{"formula": "monoclinic Pb5SnS3Se3", "sg": "Cm, No. 8", "xc": "SCAN", "remark": "doubtful: the gap is so narrow that the bands may be inverted", "hole effective mass (harmonic mean over directions) [m_0]": 0.101}
{"formula": "tetragonal CsNaPb2Br6", "sg": "P4/mmm, No. 123", "xc": "WC", "hole effective mass (harmonic mean over directions) [m_0]": 0.144}
{"formula": "Cs2AlGaS4", "sg": "C2", "case": "+2.4% biaxial strain in the (001) plane, other dimensions held", "xc": "MS2", "remark": "doubtful", "hole effective mass (harmonic mean over directions) [m_0]": 2.718}
{"formula": "Sc2InGaO6", "sg": "Cm", "case": "+2.4% biaxial strain in the (001) plane", "xc": "mBJ", "hole effective mass (harmonic mean over directions) [m_0]": 3.040}